Computed values

Formula & Symmetry & Case & Functional & Remark & Isotropic hyperfine coupling constant of ¹⁷⁷Hf [MHz] & ¹⁷⁷Hf anisotropic hyperfine parameter b (A∥ = a + 2b) [MHz] \\
\hline
monoclinic HfO$_2$ & No. 14 & vacant hafnium site (Va$_\text{Hf}$), charge +1, spin 1/2, about C1 symmetry, nucleus: Hf with 7 O at 2.02 to 2.24 Å, 4.22 Å from the atom with the most spin & PBEsol on HSE06 geometries & a lower, rearranged state exists; the state is in doubt; the isotropic part lacks core polarization & 26.7 & 5.56 \\